DFT results

According to r2SCAN+U, AlNi2Na3O6 (space group C2/m) has a density of 4.42 g/cm³ and an energy above competing phases of 11 meV/atom.
According to r2SCAN, LiSbB2O6 (space group P-31c) has a formation energy of -2.2 eV/atom.
According to r2SCAN, IrCeSi2 (space group Cmcm) has a largest atomic moment of 0.67 μB, a magnetisation of 0.00 T, a size of the spin polarisation at Fermi level of 0.0 % and a lead of parallel spins over the best other order of -5 meV per magnetic atom.
At the r2SCAN level, LiNa2BO3 (space group P-1) shows a density of 2.52 g/cm³ and a cohesive energy of 4.87 eV/atom.